{"compound": "Zn₂YBaGe₂", "space_group": "P6₃/mmc", "system": "neutral Hᵢ, calculated in a cell of 36 atoms", "method": "r2SCAN+SOC", "DOS near E_F (about ±0.4 eV) [states/eV per atom]": 0.426}
{"compound": "La6Ag5Al", "system": "(010) film, about 8 Å thick ({110} on the underlying cubic axes)", "method": "GGA-PBEsol", "lattice constant a [angstrom]": 5.269, "b lattice parameter [angstrom]": 7.578, "avg. NN distance r_NN [angstrom]": 3.144, "thickness between the outermost atoms [angstrom]": 5.245}
{"compound": "MnIn2HfO6", "space_group": "R3", "method": "GGA-PBEsol", "maximum local spin moment [Bohr magnetons]": 4.323}
{"compound": "BiCs₂Cl₅", "space_group": "I4mm", "system": "neutral V_Bi, calculated in a cell of 32 atoms", "method": "HSE", "average nearest-neighbor outward relaxation at the defect site [angstrom]": -0.564, "max. displacement of host atoms [angstrom]": 2.251}
{"compound": "rhombohedral B₁₃C₂", "system": "Ga_B (next to 5 B and 1 C), 1-in-52 replacement", "method": "BEEF-vdW", "remark": "doubtful: it includes the strain energy of another functional's geometry", "substitutional energy [eV]": 2.62}
{"compound": "SnPtS4", "space_group": "P2/m", "method": "PET-MAD-S 1.6+D3(BJ) (machine-learned potential)", "cell volume per atom [Å^3/atom]": 20.7}
{"compound": "ordered PbTe₀.₈₇₅Se₀.₁₂₅", "space_group": "Fmm2", "method": "PET-OMAD-S (machine-learned potential)", "polycrystalline transverse sound velocity [km/s]": 1.320, "Debye temperature from elastic wave velocities [K]": 137.1}
{"compound": "Pt₂SnTiSe₈", "space_group": "P3m1", "method": "HISS", "DOS near E_F (about ±0.4 eV) [states/eV per atom]": 0.077}
{"compound": "CoFe₃Mn (0 1 0) surface", "space_group": "Cmmm", "system": "9.9 Å thick", "method": "HISS", "calculated band gap [eV]": 0.00}
{"compound": "NbRu5", "space_group": "Cmmm", "method": "r²SCAN", "cell volume per atom [Å^3/atom]": 14.3}
{"compound": "Au5Cu4", "space_group": "I4/mmm", "method": "GGA-PBEsol", "bulk modulus K [GPa]": 171}
{"compound": "ordered CdHgSi₀.₅Ge₀.₅Se₄", "space_group": "C2", "method": "LDA", "remark": "doubtful: it includes the strain energy of another functional's geometry", "heat of formation [eV per atom]": -0.34}
{"compound": "GaPd₂Y", "system": "(100) slab, thickness ~7 Å, Al replacing the outermost Ga atoms", "method": "GGA-PBEsol", "DOS near E_F (about ±0.2 eV) [states/eV per atom]": 0.649}
{"compound": "RuMo₂Te₄ (0 1 0) surface", "space_group": "P1̄", "system": "13.9 Å thick", "method": "SCAN+rVV10", "electron affinity (EA) [eV]": 4.44}
{"compound": "In₅Ti₂", "system": "(100) slab, with a thickness of about 10 Å", "method": "PBEsol+DMFT", "calculated band gap [eV]": 0.00}
{"compound": "Al₂Co₅Ir", "space_group": "Amm2", "method": "GGA-PBEsol", "DOS near E_F (about ±0.4 eV) [states/eV per atom]": 1.283, "spin polarization around the Fermi energy [%]": -59.20, "maximum local spin moment [Bohr magnetons]": 1.420}